At the PBEsol+D3(BJ) level, LuCuO2 in #194 (-1.5% (10-10) biaxial strain) shows a calculated smallest direct gap of 2.491 eV.
At the DFT-PBEsol level, W2PtAg in #38 shows a density of states within about 0.2 eV of the Fermi level of 0.823 states/eV per atom, a shear modulus (Hill average) of 89.02 GPa, a Young's modulus (Hill average) of 239.3 GPa, a Poisson's ratio (Hill average) of 0.344, a longitudinal speed of sound in a polycrystal of 4.572 km/s and a transverse speed of sound in a polycrystal of 2.228 km/s.
At the DFT-HSE06 level, Mg2Hg2ZnS5 in #160 (-1.5% (11-20) biaxial strain) shows a lowest optical phonon at the zone centre (negative if imaginary) of 22.93 cm⁻¹.
Experimentally, SrWO4 (I41/a) has a = 5.4, c = 11.91 Å (scheelite type) and a density of 6.354 g/cm³ (scheelite). At the DFT-PBEsol level, scheelite SrWO4 shows a lattice constant a of 5.405 Å, a lattice constant c of 11.84 Å, a density of 6.444 g/cm³, a mean distance to the nearest neighbour of 1.917 Å and a shortest distance from W to another atom of 1.789 Å.